DFT results

Compound  Symmetry  System  Functional  Remark  Result  measured
BaTiO3  Amm2  -  LDA  -  theoretical largest gap near E$_F$ 2.057 eV; theoretical E$_{gap}$ (HOMO-LUMO) 2.057 eV  BaTiO3 (P4mm): band gap 3.3 eV (n-type)
chalcopyrite As$_2$BeSi  I$\bar{4}$2d  neutral silicon vacancy (VSi), 32-atom supercell  PBE0@PBE  doubtful: the cell, or its vacuum, may be too small for this result  theoretical largest gap near E$_F$ 2.046 eV; theoretical E$_{gap}$ (HOMO-LUMO) 2.046 eV  -
gallium aluminum antimonide GaAl$_4$Sb$_5$  Cm  neutral aluminum vacancy (VAl) (site 1 of 4), 30-atom supercell  PBE  -  theoretical largest gap near E$_F$ 0.736 eV; theoretical E$_{gap}$ (HOMO-LUMO) 0.000 eV  Al0.8Ga0.2Sb (alloy, F-43m): band gap 1.49 eV (300 K, cast ingot, p-type 8.6e17 to 2.8e18 cm-3, optical)
Mg$_2$N$_4$SiSn  I$\bar{4}$  copper on the magnesium site (CuMg) (site 2 of 2), substitution level 1/8  PBE  doubtful: the moment doesn't fit the electron count, so bands are partly filled on this k-mesh  theoretical largest gap near E$_F$ 0.898 eV; theoretical E$_{gap}$ (HOMO-LUMO) 0.000 eV  -
HfTiSi2O8  Cmmm  -  PBE0  -  theoretical largest gap near E$_F$ 3.673 eV; theoretical E$_{gap}$ (HOMO-LUMO) 3.673 eV  -
gallium aluminum antimonide GaAlSb$_2$  R3m  neutral antimony-on-gallium antisite (SbGa), 28-atom supercell  HSE06@PBE  doubtful: the k-mesh, or the interpolation on it, may be too coarse  theoretical largest gap near E$_F$ 0.561 eV; theoretical E$_{gap}$ (HOMO-LUMO) 0.561 eV  -
Lu$_4$OS$_5$  C2  arsenic on the sulfur site (AsS) (site 3 of 3), doped with 5% arsenic  PBE0  doubtful  theoretical largest gap near E$_F$ 2.212 eV  -
3C-aluminum nitride  -  neutral interstitial hydrogen atom ($\mathrm{H_{i}}$), 54-atom supercell  r2SCAN  -  theoretical largest gap near E$_F$ 3.877 eV; theoretical E$_{gap}$ (HOMO-LUMO) 0.000 eV  undoped AlN (zinc blende, F-43m): band gap 5.34 eV (indirect)
LiCrO$_2$ (lithium chromium oxide)  C2/m  neutral chromium-on-lithium antisite (CrLi), 32-atom supercell  HSE06  doubtful: the moment doesn't fit the electron count, so bands are partly filled on this k-mesh  theoretical largest gap near E$_F$ 1.742 eV; theoretical E$_{gap}$ (HOMO-LUMO) 0.000 eV; net spin magnetization integrated over the cell 4 μ_B; largest local magnetic moment (spin contribution) 3.670 μ_B  -
LuAsO4  I41/amd  -  PBE0  -  theoretical largest gap near E$_F$ 6.598 eV; theoretical E$_{gap}$ (HOMO-LUMO) 6.598 eV  -
indium aluminum gallium nitride In$_3$Al$_2$GaN$_6$  Cm  -  HSE06  -  theoretical largest gap near E$_F$ 1.758 eV; theoretical E$_{gap}$ (HOMO-LUMO) 1.758 eV  -
Ge5SiN8  I-4  neutral O interstitial, 28-atom cell  HSE06@PBE  -  theoretical largest gap near E$_F$ 3.482 eV; theoretical E$_{gap}$ (HOMO-LUMO) 3.482 eV  -
vacancy-ordered double perovskite Rb2TiCl6  Fm-3m  W substituting for Ti, 1 in 4  HSE06  -  theoretical largest gap near E$_F$ 1.930 eV; theoretical E$_{gap}$ (HOMO-LUMO) 1.439 eV; net spin magnetization integrated over the cell 2 μ_B; largest local magnetic moment (spin contribution) 1.198 μ_B  -
magnesium cadmium zinc oxide MgCdZn$_6$O$_8$  Cm  fluorine on the oxygen site (FO) (site 2 of 6), substitution level 1/16  r2SCAN  -  theoretical largest gap near E$_F$ 1.205 eV; theoretical E$_{gap}$ (HOMO-LUMO) 0.000 eV  -
BaCdFSb  P4/nmm  tellurium on the antimony site (TeSb), doped with 25% tellurium  PBE+D3(BJ)  -  theoretical largest gap near E$_F$ 0.278 eV; theoretical E$_{gap}$ (HOMO-LUMO) 0.000 eV  -
GaIn$_3$SSe$_3$  P3m1  -  PBE+D3(BJ)  -  theoretical largest gap near E$_F$ 0.399 eV; theoretical E$_{gap}$ (HOMO-LUMO) 0.399 eV  -